Simulation summary

At the harmonic transition-state theory on r2SCAN+rVV10//rev-vdW-DF2 level, the reaction H2* → 2 H* on Rh(111) precovered with 2.5 Me-amd per nm² (1.57 nm² cell, Me-amd: N,N'-dimethylacetamidinate) (remark: the same calculation in rev-vdW-DF2 missed its lab check on clean surfaces' barriers; the slab's lower magnetic state isn't used) shows a common logarithm of the rate constant of the back reaction in s⁻¹ per site, at 300 °C and unit coverages of 7.1 and a log10 of the reactive sticking coefficient at 300 °C, neglecting site blocking by the layer of 0.0.
According to ωB97M-V/C-PCM//B3LYP-D4, the H2SO5-induced oxidation in water of the Si–Ge linkage in a SiH(GeH3)(OH)–GeH3 cluster representing SiGe (3 extra explicit H2O, preassociated etchant at 1 mol/L, multistep oxidation) (remark: this method missed its lab check; probably too high, as this functional overestimates saddles with a long O-O bond; ωB97M-V's barriers for Ge and SiGe are far above those from measured etch rates) has an effective activation Gibbs energy at 25 °C (maximum rise above the lowest preceding minimum, reactants included) of 103.8 kJ/mol and a log10 of the Eyring rate constant per bond (s⁻¹) at 25 °C and 1 M preassociated etchant of -5.4.
According to r2SCAN meta-GGA, an O atom (bonded to 3 Ga; 2.87 Å from the defect) at an O vacancy (charge 0; the missing O was bonded to 3 Ga; nearest metals Ga at 1.4 Å, Ga at 1.7 Å, Ga at 2.1 Å, Ga at 3.1 Å and Ga at 3.6 Å) in non-crystalline In-Ga oxide of metal composition In:Ga = 1:5 (remark: not checked against measurements; a learned potential made the glass; with the core hole its sign may differ) has an O 1s binding energy shift in the initial-state approximation, relative to the O mean in the pristine film of 0.55 eV and a defect-induced initial-state shift in the O 1s binding energy of the same atom of 0.02 eV.
According to r2SCAN on HSE06 geometries, Y on Al's site next to a vacancy of N in wurtzite AlN (space group P63mc) (charge -1, spin 1, about Cs symmetry, nucleus: Y with 4 N at 2.20 to 2.89 Å, part of the defect and with the most spin) (remark: the ground state is unsure) has a N↑ − N↓ in the atom's Voronoi cell of 0.487 electrons.